Calculations on InAl3 (space group Pm-3m) with PBEsol yield a rise of pressure for each kelvin at fixed volume and 300 K by PBEsol of 5.32 MPa/K.

With PBEsol, we obtain for L12 LuAl3 (space group Pm-3m) a rise of pressure for each kelvin at fixed volume and 300 K by PBEsol of 3.46 MPa/K.